Compound & System & Method & Remark & Result \\
\hline
cubic SrTiO₃ (Pm-3m) with H at 4.17% of the O positions and a dopant density of 2.1 × 10²¹ /cm³ & regularly spaced neutral dopants, constrained to the pristine r2SCAN cell, no SO coupling & TASK on r2SCAN geometries & not checked against measurements & height of the Fermi level above the conduction band bottom in the undoped crystal with the same free-electron density and a uniform neutralising background 0.210 eV \\
AlP:Sn (F-43m, [Sn] = 1.5×10²¹ cm⁻³, 6.25% of the Al sublattice) & regularly spaced neutral dopants, constrained to the pristine r2SCAN cell, no SO coupling & HSE06 on r2SCAN geometries & not checked against measurements & height of the Fermi level above the conduction band bottom in the undoped crystal with the same free-electron density and a uniform neutralising background 0.548 eV \\
MgZnO2 (Pmc21) with Ga on 3.12% of the Zn sites (6.6×10²⁰ cm⁻³) & ordered alloy, periodic array of neutral dopants, at the undoped r2SCAN lattice, no spin-orbit coupling & TASK on r2SCAN geometries & not checked against measurements & height of the Fermi level above the conduction band bottom in the undoped crystal with the same free-electron density and a uniform neutralising background 0.691 eV \\
Ge-substituted InN (P63mc, In-site dopant fraction 2.78%, dopant density 8.9×10²⁰ cm⁻³) & regularly spaced neutral dopants, constrained to the pristine r2SCAN cell, no SO coupling & LAK on r2SCAN geometries & not checked against measurements & Fermi energy referenced to the CBM (RBA, dopant-free host, same electron density) 1.516 eV; electronic density of states at EF from the undoped band structure, rigidly filled with the same number of conduction electrons 1.6e+21 per eV per cm³ \\
ZnO (P63mc) with Ti on 1.39% of the Zn sites (5.9×10²⁰ cm⁻³) & periodic array of neutral dopants, at the undoped r2SCAN lattice, no spin-orbit coupling & TASK on r2SCAN geometries & not checked against measurements & Fermi energy referenced to the CBM (RBA, dopant-free host, same electron density) 1.139 eV; electronic density of states at EF from the undoped band structure, rigidly filled with the same number of conduction electrons 2e+21 per eV per cm³ \\
ZnO (P63mc) with Mo on 6.25% of the Zn sites (2.6×10²¹ cm⁻³) & periodic array of neutral dopants, at the undoped r2SCAN lattice, site symmetry m, no spin-orbit coupling & r2SCAN & not checked against measurements; another form is close in energy, and other methods may prefer it & height of the Fermi level above the conduction band bottom in the undoped crystal with the same free-electron density and a uniform neutralising background 1.785 eV \\
cubic ZnS (F-43m) with Al at 6.25% of the Zn positions and a dopant density of 1.6 × 10²¹ /cm³ & regularly spaced neutral dopants, constrained to the pristine r2SCAN cell, no SO coupling & LAK on r2SCAN geometries & not checked against measurements; the sampled k-points may miss some valleys & height of the Fermi level above the conduction band bottom in the undoped crystal with the same free-electron density and a uniform neutralising background 1.075 eV \\
InN (hexagonal, P63mc) with 6.25% Si occupancy on the In site (2.0×10²¹ cm⁻³) & regularly spaced neutral dopants, constrained to the pristine r2SCAN cell, no SO coupling & HSE06 on r2SCAN geometries & not checked against measurements & Fermi energy referenced to the CBM (RBA, dopant-free host, same electron density) 2.099 eV; electronic density of states at EF from the undoped band structure, rigidly filled with the same number of conduction electrons 2.7e+21 per eV per cm³ \\
AlAs (F-43m) with Si on 6.25% of the Al sites (1.4×10²¹ cm⁻³) & periodic array of neutral dopants, at the undoped r2SCAN lattice, no spin-orbit coupling & HSE06 on r2SCAN geometries & not checked against measurements; the Fermi level is uncertain & Fermi energy EF above the conduction-band minimum (CBM) 0.431 eV \\
Ga-doped MgZnO₂ (Pmc2₁), 12.5% Ga_Mg, 2.6×10²¹ cm⁻³ & ordered alloy, periodically repeated neutral dopants, lattice constants fixed at the undoped r2SCAN values, no SOC & LAK on r2SCAN geometries & not checked against measurements & Fermi energy EF above the conduction-band minimum (CBM) 1.546 eV \\
R3m InGaZnO₄ with Zr substituted for 4% of the In atoms (4.9×10²⁰ cm⁻³) & crystalline, Ga and Zn in distinct layers, ordered neutral dopants, lattice constants fixed at pristine r2SCAN values, SOC neglected & TASK on r2SCAN geometries & not checked against measurements & Fermi energy referenced to the CBM (RBA, dopant-free host, same electron density) 0.714 eV; electronic density of states at EF from the undoped band structure, rigidly filled with the same number of conduction electrons 1.2e+21 per eV per cm³ \\
In-site-doped In₂O₃ (Ia-3) with [Hf]/([Hf] + [In]) = 1.56% (4.8×10²⁰ cm⁻³) & periodic supercell, dopant charge state q = 0, site next to 6 O, undoped r2SCAN cell parameters, site point group 2, SOC not included & LAK on r2SCAN geometries & not checked against measurements; another form is close in energy, and other methods may prefer it & Fermi energy EF above the conduction-band minimum (CBM) 0.799 eV \\